Simulation summary

RuIr2Cu (P4/mmm) | r²SCAN+rVV10 | near-Fermi-level density of states (DOS, window half-width ≈ 0.2 eV): 0.765 states/eV per atom | ⟨v_F⟩: 5.088 10⁵ m/s
Mg5CdO6 (P-6m2), on the lattice of Mg5ZnO6 | HSE06+BSE | E_b^exc of the direct-exciton ground state: 0.732 eV | excitation energy of the lowest-lying bright excitonic state: 2.662 eV | reflectance at 589 nm: 9.284 % | RI at 589 nm: 1.876
Rb2ZnH4 (I4/mmm) | AM05 | C33: 25.76 GPa | Poisson's ratio (Hill): 0.188 | polycrystalline P-wave velocity: 3.213 km s⁻¹ | transverse acoustic velocity v_T in polycrystalline form: 1.991 km s⁻¹ | θ_D from elastic constants: 256.2 K
Hf2TaMo3 (Cmm2) | r²SCAN | crystallographic density D_x: 12.81 g/cc | average nearest-neighbor distance ⟨d_NN⟩: 2.676 angstrom | unit-cell parameter a: 3.251 angstrom | unit-cell parameter b: 4.861 angstrom | c-axis length: 13.55 angstrom | first-shell ⟨d⟩ at the Hf site: 3.029 angstrom